Computed values

Nb in Im-3m, Pd migration by the interstitial mechanism by PBEsol on r2SCAN geometries (remark: the same calculation in r2SCAN missed its lab check) -> maximum saddle-point energy along the path, referenced to the guest atom on a substitutional site 3.82 eV